First-principles data

According to GGA-PBEsol, the band of the Si-Ge stretch of GeH3 bonded to Si (mixed with the motion of the slab's own bonds; 2 modes per cell) at the reacting site after the step Ge2H6(g) → GeH3* + GeH3* (at the two atoms of one dimer (bare Si and bare Si)) on Si0.25Ge0.75(001)-2×1:H (termination intact outside the reaction site) (cell covering 2.5 square nanometres) (remark: not checked against measurements; the product may have lower forms; rough, from few k-points) has an IR intensity per cell summed over both in-plane directions of 9.9 km/mol.

According to GGA-PBEsol, the band of the bend of OH bonded to Hf and Si (mixed with the bend of OH bonded to Si; motion of the slab's own bonds; the higher in wavenumber of 2 such; 2 modes per cell) at the reacting site before the step Hf-O-H* + SiCl4 → Hf-O-SiCl3* + HCl (earlier: HfCl4 binds at O-H and loses Cl as HCl, then H2O replaces the grafted group's Cl with OH, releasing HCl (three times)) on hydroxylated (101) face of α-cristobalite SiO2 with 4.9 OH nm⁻² present as single silanols (cell covering 1.6 square nanometres) (remark: not checked against measurements) has an IR intensity per cell with the field normal to the surface of 230 km/mol.

According to rev-vdW-DF2, the band of the bend of GeH bonded to three Ge (2 modes per cell) at the reacting site before the step O-H* + MoO2Cl2 → O-MoO2Cl* + HCl on Ge(100)-(2×1), with one OH and one H on each dimer, and every OH on the same side of the row (1.3 nm² cell) (remark: not checked against measurements) has an IR intensity per cell with the field normal to the surface of 0.4 km/mol.

According to rev-vdW-DF2, the band of the skeletal bend at C bonded to four Si (mixed with the motion of the slab's own bonds; symmetric Si-C stretch of C bonded to four Si; one mode per cell) at the reacting site after the step SiH2Cl2(g) → SiHCl2* + H* (at the two atoms of one dimer (bare Si and bare C)) on bare silicon (001) surface with a 2×1 reconstruction (cell covering 2.4 square nanometres) (remark: not checked against measurements; the product may have lower forms) has an IR intensity per cell with the field normal to the surface of 0.2 km/mol.

At the GGA-PBEsol level, the band of the antisymmetric Hf-Cl stretch of Cl bonded to Hf (2 modes per cell) at the reacting site after the step C-H* + HfCl4 → C-HfCl3* + HCl on diamond(111) with one C–H bond at each surface C atom (cell covering 0.9 square nanometres) (remark: not checked against measurements; the product may have lower forms) shows an IR intensity per cell with the field normal to the surface of 0.2 km/mol.

According to rev-vdW-DF2, the band of the up-and-down vibration of H bonded to three Ru (one mode per cell) at the reacting site before the step Et* + H* → C2H6 (earlier: C2H6 dissociates at a bond to H) on bare Ru(0001) surface (cell covering 1.0 square nanometres) (remark: not checked against measurements) has an IR intensity per cell with the field normal to the surface of 0.1 km/mol.

At the r2SCAN+rVV10 level, the band of the scissor of NH2 bonded to Al (mixed with the scissor of NH2 bonded to Al and Mo; 5 modes per cell) at the reacting site after the step N-H* + MoO2Cl2 → N-MoO2Cl* + HCl on NH2/H-terminated AlN(10-10) (one NH2 on each surface Al, one H on each surface N) (cell covering 0.9 square nanometres) (remark: not checked against measurements; the product may have lower forms) shows an IR intensity per cell with the field normal to the surface of 56 km/mol.

According to GGA-PBEsol, the band of the bend of OH bonded to two Hf (the 2nd highest in wavenumber of 5 such; one mode per cell) at the reacting site after the step O-HfCl3* + H2O → O-HfCl2(OH)* + HCl (earlier: HfCl4 binds at O-H and loses Cl as HCl) on hydroxylated monoclinic HfO2(-111), with 2.3 terminal OH and 2.3 bridging OH per nm² (1.3 nm² cell) (remark: not checked against measurements; the product may have lower forms) has an IR intensity per cell with the field normal to the surface of 78 km/mol.

At the r2SCAN+rVV10 level, the band of the rock of CH3 bonded to O (mixed with the bend of NH bonded to two Si; 7 modes per cell) at the reacting site after the step N-H* + Hf(OMe)4 → N-Hf(OMe)3* + MeOH on β-Si3N4(0001) surface terminated with 6.0 NH2 and 6.0 NH per nm² (cell covering 1.5 square nanometres) (remark: not checked against measurements; the product may have lower forms) shows an IR intensity per cell with the field normal to the surface of 49 km/mol.

According to rev-vdW-DF2, the band of the wag of CH2 bonded to C and S (mixed with the rock of CH3 bonded to C; one mode per cell) at the reacting site after the step EtSH → SEt* + H* (EtSH dissociates at a bond to H) on bare Co(0001) surface (cell covering 0.8 square nanometres) (remark: not checked against measurements; the product may have lower forms) has an IR intensity per cell with the field normal to the surface of 12 km/mol.

According to r2SCAN+rVV10, the band of the scissor of NH2 bonded to Ga (the 4th highest in wavenumber of 4 such; 3 modes per cell) on GaN(0001) with a full mixed monolayer on the first-layer Ga atoms (75% NH2, 25% NH3) (cell covering 1.0 square nanometres) (remark: not checked against measurements; the slab has an unscreened polarization field) has an IR intensity per cell with the field normal to the surface of 20 km/mol.

According to GGA-PBEsol, the band of the O-H stretch of OH bonded to two Al (the higher in wavenumber of 2 such; 3 modes per cell) at the reacting site before the step O-H* + HfI4 → O-HfI3* + HI on hydroxylated (0001) surface of α-Al2O3 at a bridging OH coverage of 15.3 nm⁻² (cell covering 1.4 square nanometres) (remark: not checked against measurements) has an IR intensity per cell with the field normal to the surface of 35 km/mol.